{"compound": "hP12-WB2", "space_group": "P6_3/mmc", "system": "F substitutional on B (site 3 of 3), 1 in 32", "method": "PBEsol", "substitutional energy [eV]": 1.83}
{"compound": "Ti2HfCN2", "space_group": "P-3m1", "system": "P substituting for N (site 3 of 3), 1 in 16", "method": "HSE06", "substitutional energy [eV]": 4.20}
{"compound": "BiInSb6Te12", "space_group": "P1", "system": "Cd substitutional on Sb (site 4 of 6), 1 in 12", "method": "r2SCAN+rVV10+SOC", "remark": "doubtful: it includes the strain energy of another functional's geometry", "substitutional energy [eV]": -0.34}
{"compound": "Ge2N2O", "space_group": "Cm", "system": "Li substitutional on Ge, 1 in 12", "method": "HSE06", "substitutional energy [eV]": 5.52}
{"compound": "WSi2C3", "space_group": "P3m1", "system": "N substitutional on C (next to 4 Si), 1 in 12", "method": "HSE06", "remark": "doubtful: it includes the strain energy of another functional's geometry", "substitutional energy [eV]": -1.45}
{"compound": "Zr6IrSn2", "space_group": "P-62m", "system": "Pb substituting for Sn, 1 in 6", "method": "MACE-MPA-0 (machine-learned potential)", "substitutional energy [eV]": 0.85}
{"compound": "Y4PtSe2S", "space_group": "P2/m", "system": "Lu substitutional on Y (next to 1 Pt, 2 S and 3 Se), 1 in 16", "method": "HSE06", "remark": "doubtful: it includes the strain energy of another functional's geometry", "substitutional energy [eV]": 0.35}
{"compound": "CuIn", "space_group": "P6_3/mmc", "system": "Ge substitutional on In, 1 in 12", "method": "PBEsol", "remark": "doubtful", "substitutional energy [eV]": 0.14}